First-principles data

compound; space group; system; functional; remark; defect formation enthalpy ΔH_f [eV]
ordered Zr1.5Ti0.5CSn; #156; neutral Zr-site vacancy (site 2 of 3), 32-atom cell, from the pure elements; LDA; doubtful: it includes the strain energy of another functional's geometry; 4.67